Calculated properties

tetragonal TaMoCo6 (P4/mmm, no. 123), Re_Mo defect, 1 in 4
functional: PET-OMat-S (machine-learned potential)
energy of substitution: 0.27 eV

InGa3Se3S (P3m1), Sn substituting for In, 1 in 4
functional: PBE+D3(BJ)
energy of substitution: 0.98 eV